A neutral Si vacancy (V_Si) (next to 3 Ge and 1 Si) in Ge3Si4C3 (space group Cm, no. 8) (30 atoms per supercell) was studied in GGA-PBEsol, where its DOS within ~0.4 eV of EF equals 0.183 states/eV per atom. Within r²SCAN+SOC, the (11-20) face of RuSrGe3 (space group P6_3/mmc, no. 194) (film 12.3 angstroms in thickness) is found to have a DOS within ~0.4 eV of EF of 0.446 states/eV per atom. AlCu4 (space group P2_13, no. 198) was studied in BEEF-vdW, where its DOS within ~0.4 eV of EF equals 0.273 states/eV per atom. In2Ni4Sr (space group I4/mcm, no. 140) was studied in r²SCAN, where its DOS within ~0.4 eV of EF equals 0.864 states/eV per atom.